Calculated properties

r²SCAN run on Rb3YbV2O8 (P-3m1) finished: nearest neighbours (V–O) = 1.65 Å, nearest neighbours (Yb–O) = 2.22 Å, nearest neighbours (Rb–O) = 2.73 Å
r²SCAN run on Cm3P2S (Immm) finished: nearest neighbours (Cm–P) = 2.84 Å, nearest neighbours (Cm–S) = 2.87 Å
r²SCAN run on CaMnCuGe2 (calcium manganese copper germanide) (I-4m2) finished: nearest neighbours (Cu–Ge) = 2.49 Å, nearest neighbours (Mn–Ge) = 2.49 Å, nearest neighbours (Ca–Ge) = 3.19 Å
r²SCAN run on Ba-Au-In-Sn compound BaAu2InSn (I-4m2) finished: nearest neighbours (Au–Au) = 2.82 Å, nearest neighbours (Au–In) = 2.83 Å, nearest neighbours (Au–Sn) = 2.83 Å, nearest neighbours (Ba–Au) = 3.60 Å
r²SCAN+rVV10 run on KCmSe2 (R-3m) finished: nearest neighbours (Cm–Se) = 2.93 Å, nearest neighbours (K–Se) = 3.29 Å
r²SCAN run on ScMg2Sn3 (Cmmm) finished: nearest neighbours (Mg–Sn) = 3.11 Å, nearest neighbours (Sc–Sn) = 3.11 Å
r²SCAN run on CsTlPdF6 (cesium thallium palladium fluoride) (Imma) finished: nearest neighbours (Pd–F) = 1.95 Å, nearest neighbours (Tl–F) = 2.28 Å, nearest neighbours (Cs–F) = 3.11 Å
r²SCAN run on Y-Cu-Au-Ga compound Y2CuAu4Ga3 (P-4m2) finished: nearest neighbours (Au–Ga) = 2.45 Å, nearest neighbours (Cu–Au) = 2.55 Å, nearest neighbours (Y–Au) = 3.25 Å
r²SCAN+U+rVV10 run on RbFeBr4 (rubidium iron bromide) (P2_1/m) finished: nearest neighbours (Fe–Br) = 2.35 Å, nearest neighbours (Rb–Br) = 3.46 Å
r²SCAN run on Y-Pd-Al compound Y4PdAl (C2/c) finished: nearest neighbours (Y–Pd) = 2.84 Å, nearest neighbours (Y–Al) = 3.10 Å
r²SCAN+U run on CuZnP2O7 (P-1) finished: nearest neighbours (P–O) = 1.50 Å, nearest neighbours (Cu–O) = 1.90 Å, nearest neighbours (Zn–O) = 1.97 Å
r²SCAN+rVV10 run on C16H6CuN8 (P-1) finished: nearest neighbours (C–H) = 1.09 Å, nearest neighbours (C–N) = 1.15 Å, nearest neighbours (C–C) = 1.38 Å, nearest neighbours (Cu–N) = 1.92 Å